Simulation summary

formula	space group	system	functional	density of states within about 0.4 eV of the Fermi energy [states/eV per atom]
BiLa2	I4/mmm, no. 139	tantalum dopant on a lanthanum site (5-fold site), site fraction 1/20	RPBE	1.141